DFT results

At the RPBE//r²SCAN+rVV10 level, the reaction C6H9* + H2O → hexyne + OH* at a full inhibitor layer of 3-hexyne (bound by hexyne → C6H9* + ½ H2; 2.8 per nm²) on TiN(100) (clean surface) (1.78 nm² supercell) (remark: r2SCAN+rVV10 missed its lab check on layers' densities and losses) shows a barrier height measured from the adsorbed state of 0.25 eV, a transition-state energy relative to the separated reactants of 0.14 eV, a reaction energy with the products still adsorbed, referenced to the separated reactants of -0.84 eV, a reaction energy to the fully separated products, referenced to the separated reactants of -1.74 eV and a desorption energy of the gaseous by-product of -0.90 eV.

According to transition-state theory on optB88-vdW//r²SCAN+rVV10, the reaction HfCl4 → HfCl3* + Cl* at a full inhibitor layer of methanesulfonic acid (bound by MeSO3H → CH3SO3* + ½ H2; 6.1 per nm²) on bare W(110) surface (1.48 nm² supercell, gas pressure 10 Pa) (remark: not checked against measurements; an inhibitor lifts off the surface, over an unknown barrier; from a constrained structure, not a true saddle; includes a rearrangement of the surface; the inhibitors move aside, over an unknown barrier; with estimated vibrations) has an Arrhenius E_a of the reaction from the adsorbed state at 250 °C of 0.56 eV, a base-10 logarithm of the unimolecular rate constant from the adsorbed state in s⁻¹ at 250 °C of 7.7 and a log10 of forward reaction events per site per second at 250 °C, disregarding the reverse reaction of 3.6.

According to HSE06 ΔSCF on r²SCAN geometries, a complex of substitutional nitrogen on the oxygen site and an oxygen vacancy defect in tetragonal hafnium orthosilicate (I4_1/amd, #141) (charge +1, atom: O with 2 Si at 1.65 to 1.83 Å and 1 Hf at 2.25 Å, 3.0 Å from the defect) (remark: such values missed their lab check) has an O 1s core-level shift relative to the perfect crystal of 1.14 eV.

At the rev-vdW-DF2 level, the formation of Ru(Me-amd)* and O* from RuO(Me-amd)* on the (0001) surface of ruthenium (Me-amd: N,N'-dimethylacetamidinate) shows a transition-state Ru–O bond length for the bond being broken of 2.59 Å, a magnitude of the TS imaginary frequency with the slab atoms held fixed of 170 cm-1, a q_ads(TS), net Bader charge of -1.20 e and a zero-point energy contribution to the forward activation barrier of -0.04 eV.